Crystal	Space group	Case	Theory	Remark	Effective formation energy at low temperature (stoichiometric crystal) [eV]
orthorhombic Ni5Al3	Cmmm	Ni monovacancy, the 4h Ni site, with the a axis shorter than b	r2SCAN + dilute-defect thermodynamics	not checked against measurements	1.09
hexagonal pentatitanium trisilicide	P63/mcm	Si-on-Ti antisite defect, the 6g Ti site	RPBE + dilute-defect thermodynamics	not checked against measurements	4.02
Al3Zr	I4/mmm	Al vacancy, the 4c Al site, D023 structure	r2SCAN + dilute-defect thermodynamics	not checked against measurements	1.74
PtAl2	Fm-3m	Pt vacancy	RPBE + dilute-defect thermodynamics	not checked against measurements	1.66
CaSi2	R-3m	Si vacancy, the 6c Si site whose nearest neighbor is Si at 2.43 Å	RPBE + dilute-defect thermodynamics	not checked against measurements	2.39
orthorhombic hafnium disilicide	Cmcm	off-center Hf on the Si site, the 4c Si site whose nearest neighbor is Si at 2.39 Å	RPBE + dilute-defect thermodynamics	not checked against measurements	3.16
hexagonal dipalladium silicide	P-62m	Pd-on-Si antisite defect, the 1b Si site	RPBE + dilute-defect thermodynamics	not checked against measurements; the crystal distorts easily, so it may depend on the cell; a host atom left its site as it relaxed; may depend on the cell's size	3.00
TiSi2	Cmcm	Si vacancy, the 4c Si site whose nearest neighbor is Si at 2.38 Å	PBEsol + dilute-defect thermodynamics	not checked against measurements	1.03
cubic Al2La	Fd-3m	native La interstitial, having pushed one Al off its site	r2SCAN + dilute-defect thermodynamics	not checked against measurements	4.53
rhombohedral Al5Mo	R-3c	Mo-on-Al antisite defect, the 12c Al site	RPBE + dilute-defect thermodynamics	not checked against measurements	2.15
hexagonal Zr4Al3	P6/mmm	Al-on-Zr antisite defect, the 2d Zr site	RPBE + dilute-defect thermodynamics	not checked against measurements	1.39
monoclinic Al8Mo3	C2/m	native Mo interstitial, having pushed one Al off its site, cell with β = 101°	r2SCAN + dilute-defect thermodynamics	not checked against measurements	5.75
tetragonal ditantalum silicide	I4/mcm	Si-on-Ta antisite defect	PBEsol + dilute-defect thermodynamics	not checked against measurements	2.50
NiSi2	Fm-3m	Si on Ni's site	r2SCAN + dilute-defect thermodynamics	not checked against measurements; the real crystal may never be dilute in its defects	0.95
trigonal Cu2Al3	P-3m1	native Cu interstitial	PBEsol + dilute-defect thermodynamics	not checked against measurements	0.32
orthorhombic HfAl	Cmcm	Al-on-Hf antisite defect	PBEsol + dilute-defect thermodynamics	not checked against measurements	1.16
orthorhombic Cu3Al	Pmmn	native Al interstitial, with the a axis shorter than b	r2SCAN + dilute-defect thermodynamics	not checked against measurements; a host atom left its site as it relaxed; may not be converged with the cell's size; may depend on the cell's size	3.63
cubic PdAl	P213	Al monovacancy	r2SCAN + dilute-defect thermodynamics	not checked against measurements	1.81
cubic trimolybdenum silicide	Pm-3n	native Mo interstitial, having pushed one Si off its site	RPBE + dilute-defect thermodynamics	not checked against measurements	7.28
trigonal Ni2Al3	P-3m1	native Ni interstitial	RPBE + dilute-defect thermodynamics	not checked against measurements	0.56
tetragonal pentamolybdenum trisilicide	I4/mcm	Mo monovacancy, the 16k Mo site	r2SCAN + dilute-defect thermodynamics	not checked against measurements	1.87
RuSi	Pm-3m	Ru vacancy	r2SCAN + dilute-defect thermodynamics	not checked against measurements	0.37
tetragonal titanium trialuminide	I4/mmm	Al monovacancy, the 2b Al site, D022 structure	PBEsol + dilute-defect thermodynamics	not checked against measurements	2.34
orthorhombic lutetium monosilicide	Cmcm	native Lu interstitial	RPBE + dilute-defect thermodynamics	not checked against measurements	6.75
Pd2Al3	P-3m1	Pd on Al's site, the 2d Al site	RPBE + dilute-defect thermodynamics	not checked against measurements	2.05
cubic Al2Ca	Fd-3m	Al monovacancy	PBEsol + dilute-defect thermodynamics	not checked against measurements	1.32
orthorhombic scandium monosilicide	Cmcm	native Sc interstitial	RPBE + dilute-defect thermodynamics	not checked against measurements	5.60
monoclinic AuAl	P21/m	native Al interstitial, cell with β = 92°	PBEsol + dilute-defect thermodynamics	not checked against measurements	1.99
tetragonal copper dialuminide	I4/mcm	Cu monovacancy	r2SCAN + dilute-defect thermodynamics	not checked against measurements	0.88
orthorhombic Al3Ni	Pnma	Ni-on-Al antisite defect, the 8d Al site	PBEsol + dilute-defect thermodynamics	not checked against measurements	1.05
cubic gold dialuminide	Fm-3m	Au-on-Al antisite defect	PBEsol + dilute-defect thermodynamics	not checked against measurements	1.34
tetragonal lanthanum disilicide	I41/amd	off-center Si on the La site	RPBE + dilute-defect thermodynamics	not checked against measurements	1.33